First-principles data

Calculations on ZnP₄ (space group P4₁2₁2, no. 92) with revPBE+D3(BJ) yield a calculated band gap Eg of 0.8 eV.

With DFT (PBE), we obtain for AgCuCl₂ (space group P3m1, no. 156) (+2.4% biaxial strain in the (0001) plane, other dimensions held) a minimum optical phonon frequency ω_min at the Γ point (imaginary modes negative) of 10.36 cm^-1.

Calculations on ZnI₂ (space group P4₂/nmc, no. 137) with rVV10 yield an atomic volume of 36 Å³ per atom.

Calculations on TaSi (space group Pnma, no. 62) with PET-OMAD-S (machine-learned potential) yield an atomic volume of 15 Å³ per atom.

Calculations on a nanosheet of MoSeTe with RPBE yield a workfunction of 4.6 eV.

With PBE+D3(BJ), we obtain for HfZrS4 (space group P-3m1) (+4.5% biaxial strain in the (0001) plane) (remark: without LO-TO splitting) a highest-frequency Γ mode without LO–TO splitting of 311 cm^-1.

With DFT (PBE), we obtain for Co4Hf4Si7 (space group I4/mmm) an atomic volume of 14 Å³ per atom.

With PET-OMat-S (machine-learned potential), we obtain for MnFe₂CoNi₈ (space group Pmm2, no. 25) (-0.8% biaxial strain in the (010) plane) a total energy per atom referenced to zero strain of 1.144 meV atom⁻¹ and a mean in-plane stress σ∥ (positive = tensile) of -2.095 GPa.

Calculations on Pd₂NCl (space group P-4m2, no. 115) with r2SCAN meta-GGA yield a calculated band gap Eg of 0.0 eV.

With DFT (PBEsol), we obtain for Fe₆GaSb (space group P-6m2, no. 187) (spins alternating (0001) planes) (remark: doubtful: it includes the strain energy of another functional's geometry) a relative energy vs. the run started from ferromagnetic order of 129.4 meV per Fe atom.

Calculations on CdCuO₂ (space group P3m1, no. 156) (+2.4% uniaxial strain along [0001]) with DFT (PBEsol) yield an atomic volume of 14 Å³ per atom.

With r2SCAN+rVV10, we obtain for ordered SnS₀.₅Se₀.₅Te (space group P3m1, no. 156) a calculated band gap Eg of 0.0 eV.